Calculated properties

Q: What does rev-vdW-DF2 give for the ring-to-chain isomerization of adsorbed C6 on Mo(110) (chain-C6: a chain of bare carbon atoms, ring-C6: a ring of bare carbon atoms) (remark: the saddle has no imaginary mode on a rigid slab; the barrier may be too low, as DFT didn't follow the whole path)?
A: The C-C distance in the transition state (breaking bond) is 2.15 Å, the net Bader charge on the adsorbate in the transition state is -2.96 e and the zero-point correction to the forward barrier is -0.06 eV.

Task: estimate the rev-vdW-DF2 result for the reaction CCCO* → C2* + CO* on Rh(211).
Answer: C-C distance in the transition state (breaking bond) 1.87 Å, magnitude of the transition state's imaginary frequency (rigid slab) 474 cm-1, net Bader charge on the adsorbate in the transition state -0.67 e and zero-point correction to the forward barrier -0.05 eV

Q: What does rev-vdW-DF2 give for the elementary step CHC(O)NC* + * → CNCO* + CH* on Ru(10-15)?
A: The C-C distance in the transition state (breaking bond) is 1.83 Å, the magnitude of the transition state's imaginary frequency (rigid slab) is 414 cm-1, the net Bader charge on the adsorbate in the transition state is -1.43 e and the zero-point correction to the forward barrier is -0.04 eV.